intermetallic LiBi (space group R-3m, No. 166) by TPSS (remark: doubtful) → total energy with respect to the P4/mmm structure 28.07 meV/atom
Ge6SSe2Te3 (space group C2/m, No. 12) by LDA (remark: doubtful: the gap is so narrow that the bands may be inverted) → mh* (harmonic average over directions) 0.036 m₀